[r2SCAN meta-GGA] hexagonal TiZrMgB₆ (P6mm, No. 183): net magnetization = 0.00 μB/atom
[rev-vdW-DF2] orthorhombic GeSeS (Pmmn, No. 59): net magnetization = 0.00 μB/atom
[r2SCAN meta-GGA] monoclinic Mo₂WSnO₈ (C2/m, No. 12): net magnetization = 0.00 μB/atom
[r2SCAN meta-GGA] rhombohedral Ce₃La₉N₁₃ (R3, No. 146): net magnetization = 0.00 μB/atom
[r2SCAN+U] NiV3O8 (P1) (remark: the magnetic order is undecided): net magnetization = 0.25 μB/atom
[r2SCAN+rVV10] trigonal Rb₄Cs₁₄O₇ (P-3, No. 147): net magnetization = 0.00 μB/atom
[DFT (PBEsol)] tetragonal AlAg₃Sc₂Lu₂ (P-4m2, No. 115): net magnetization = 0.00 μB/atom
[DFT (PBEsol)] orthorhombic Ga₅Ir₄P (Pna2₁, No. 33): net magnetization = 0.00 μB/atom